Simulation summary

1. A15 AuNb$_3$: r²SCAN lowest ω$_{opt}$(Γ) (< 0 if imaginary) 79.36 cm⁻¹
2. tetragonal Ta$_3$Cu intermetallic in P4/mmm, No. 123: HSE theoretical VBM–CBM gap 0.00 eV
3. tetragonal calcium ruthenium iridium silicide CaRuIrSi$_2$ in I$\bar{4}$m2, No. 119: GGA-PBEsol incompressibility 142 GPa
4. orthorhombic Cd$_2$STe in Pmn2$_1$, No. 31, under an applied pressure of 1 GPa: HSE V/N 29.4 Å3/atom